We ran DFT (LDA) on the (11-20) facet of rhombohedral Co2NbSb2Sc [R3m] (thickness t = 8.3 Å) and found that its electron affinity is 4.31 eV.